Interstitial iron (Feᵢ) in GaAs (total magnetic moment 4 μB for q = +2 and 3 μB for q = +1, metastable configuration at q = +1) was studied in DD-r2SCAN (remark: from an extrapolated curve; such barriers missed their lab check, and real ones can be far lower), where its classical activation energy for electron capture at charge +2, from the CC diagram equals 1.24 eV and its classical hole trapping barrier from configuration-coordinate potential energy curves, defect charge +1 before capture equals 0.05 eV.

Within ωB97X-D3(BJ), an intermediate of the gas-phase ligand exchange Ni(EtCp)2 + AlCl3 → Ni(EtCp)Cl + Al(EtCp)Cl2 (total spin 1, having the pre-existing bonds as well as the new ones) is found to have an Al–C separation for the bond created by the reaction of 2.04 angstrom and an Al-C MBO (bond formed on reaction) of 0.94.

Interstitial ruthenium (Ruᵢ) in zircon-type ZrSiO₄ (chemical potentials referenced to the elemental phases) was studied in rev-vdW-DF2 with HSE06 band edges (remark: a lower state may be missing; not checked against measurements), where its formation energy with the Fermi level at midgap equals 5.07 eV and its thermodynamically stable charge state at EF = E_VBM + Eg/2 equals 2 e.

Within r2SCAN ΔSCF on HSE06 geometries, an O atom (bonded to 1 H at 0.97 Å and 3 In at 2.11 to 2.35 Å; bonded to the added H; 2.3 Å into the amorphous In2O3 from the interface) at an O vacancy with added NH (charge +5; spin moment 1 μB; 1.3 Å into the amorphous In2O3 from the interface) in a stack of a-HfO₂ on a-In₂O₃ (remark: atoms' shifts narrowly missed their lab check; one small model of the interface; the mean of any spin-split line; includes a wider rearrangement of the stack; atoms move off their sites; the passivant doesn't stay bonded at the defect) is found to have a XPS binding-energy shift of O 1s from the same atom's defect-free value of 2.41 eV.

The recoil ejection of Hf from the surface of amorphous HfO₂ with 6.7 OH per nm² (kick along the outward normal to the Hf atom, which has 7 Hf-O bonds to the surface and lies 4.27 Å below the highest atom, 1.19 nm² cell at 0 K, one trajectory after a recoil of 27.55 eV, the departing fragment being the kicked atoms with any ligands that hung on them, less any that have broken away) was studied in r2SCAN molecular dynamics (remark: a learned potential made the glass), where its maximum decelerating force on the outgoing fragment equals 9.76 eV/Å and its upward displacement of the departing fragment at the peak retarding force equals 3.72 angstrom.

Within HSE06 on r2SCAN geometries, a Zn atom (bonded to 4 O; 3.70 Å from the defect) at an O vacancy (charge 0; the missing O was bonded to 2 In and 2 Zn; nearest metals In at 1.2 Å, Zn at 2.0 Å, In at 2.5 Å, Zn at 2.7 Å and Zn at 3.6 Å) in amorphous InZnO_x (In/Zn = 1/5) (remark: such values missed their lab check; a learned potential made the glass) is found to have a zinc-67 quadrupolar coupling C_Q of -23.9 MHz.

Within RPBE on r2SCAN geometries, rhenium diffusion via vacancies in ZrSi₂ (Cmcm) (Zr-site substitution with a V_Zr partner, c < a < b setting, rich conditions bounded by elemental references or zero vacancy formation energy, other phases neglected) (remark: the same calculation in r2SCAN missed its lab check; an upper bound; diffusion in real samples may be far faster) is found to have an activation energy of diffusion with equilibrium vacancies, Zr-rich of 6.50 eV and an activation energy of diffusion with equilibrium vacancies, Si-rich of 4.84 eV.

The etch step (*N)2(*NH)SiH + H2O(g) → (*N)2SiH(OH)···*NH2 (H2O adding across the Si-N back bond (to *NH)) on β-Si₃N₄(0001) with NH₂ and NH coverages of 6.0 and 6.0 nm⁻² (supercell cross-section 1.50 nm²) was studied in transition-state theory on HSE06-D3(BJ)//r2SCAN+rVV10 with a ωB97M-V cluster correction (remark: r2SCAN+rVV10 missed its lab check on barriers), where its log10 of the rate constant in s⁻¹ for reaction from the adsorbed state at 25 °C equals -17.2, its log10 of the rate constant in s⁻¹ for reaction from the adsorbed state at 250 °C equals -4.4 and its log10 of the rate constant in s⁻¹ for reaction from the adsorbed state at 600 °C equals 2.3.

Within RPBE//r2SCAN+rVV10, the reaction Cl(g) → Cl(surface) on initially bare Pd(111), after adsorbing 1.3 Cl per nm² (0.79 nm² cell) (remark: r2SCAN+rVV10 missed its lab check; its electronic state is in doubt; r2SCAN+rVV10's magnetism here may be an artefact) is found to have a mean differential reaction energy over the range from zero to this coverage of -2.60 eV.

Within DFT-LDA, perovskite BaTiO₃ with 4 K on the Ba site and 4 Nb on the Ti site in 8 formula units (one SQS, stress-free, space group Cc, pseudocubic axes a ≤ b ≤ c, single domain at 0 K and fixed strain) (remark: the same calculation in r2SCAN+rVV10 missed its lab check; the cell is polar, so this may be a frozen ferroelectric's response) is found to have a lowest principal static k-value of 90.8, a middle eigenvalue of the static dielectric tensor of 102 and a maximum static dielectric eigenvalue ε_max of 148.

the gas-phase oxygen transfer Ru(CH3)Cp(CO) + N2O → RuO(CH3)Cp(CO) + N2 was studied in ωB97M-V//ωB97X-D3(BJ) (remark: spin-contaminated), where its κ_Eckart (singlet path, highest TS, 100 °C) equals 2.1, its κ_Eckart (singlet path, highest TS, 200 °C) equals 1.6, its κ_Eckart (singlet path, highest TS, 300 °C) equals 1.3 and its κ_Eckart (singlet path, highest TS, 400 °C) equals 1.2.

A nitrogen-on-oxygen substitution (N_O) in HfZrO₄ (Pc) (at an O site coordinated by 2 Hf and 2 Zr (mean distance 2.19 Å), magnetic moment 1 μB in charge state +4 and 0 μB in charge state +3) was studied in HSE06 + one-dimensional multiphonon theory (remark: it has rearranged away from the named sites; one charge is never the lowest (negative U); the host also self-traps holes; the repulsion is overstated; such values missed their lab check badly, and real capture can be far faster), where its direct multiphonon hole capture cross-section at 300 K, charge state +3 equals 3.7e-19 cm², its direct multiphonon hole capture cross-section at 150 K, charge state +3 equals 1.5e-20 cm², its direct multiphonon hole capture cross-section at 450 K, charge state +3 equals 1.6e-18 cm², its hole trapping coefficient at 300 K via direct multiphonon emission, trap charge state +3 prior to capture equals 2.7e-12 cm³/s and its activation energy of the hole capture cross section near 300 K for charge state +3 equals 0.10 eV.